Computed values

Compound & Space group & Theory & Remark & ΔE (vs. P4/mmm phase) [meV atom⁻¹] \\
\hline
Nb3In & Cmmm & PET-OMat-S (machine-learned potential) & - & 61.39 \\
Sr2SSe & R3m & hybrid DFT (HSE06) & doubtful: it includes the strain energy of another functional's geometry & 81.33 \\
TiGa & Pnma & PET-MAD-S 1.6 (machine-learned potential) & - & 79.69 \\
Ta3In & Cmmm & RPA@r2SCAN & - & 45.76 \\
L12 NiAu3 & Pm-3m & HSEsol & doubtful: it includes the strain energy of another functional's geometry & 49.97 \\
Mg3BN3 & P63/mmc & AM05 & - & -32.13 \\
TaPt & P4/nmm & HSE12s & doubtful: it includes the strain energy of another functional's geometry & -33.21 \\
Ta3Ru & Immm & HISS & doubtful: it includes the strain energy of another functional's geometry & 39.03 \\
ScHfN2 & R-3m & hybrid DFT (HSE06) & doubtful: it includes the strain energy of another functional's geometry & 3.64 \\
Ti2Ru & I4/mmm & PET-OMAD-S (machine-learned potential) & - & -19.37 \\
ordered SrSe0.5Te0.5 & R3m & SevenNet-l3i5 (machine-learned potential) & - & 14.51 \\
TaRh & Cmcm & RPA@r2SCAN & doubtful: it includes the strain energy of another functional's geometry & 19.22 \\
ordered Mg0.5Zn0.5O & P3m1 & DFT (r2SCAN) & - & 5.14 \\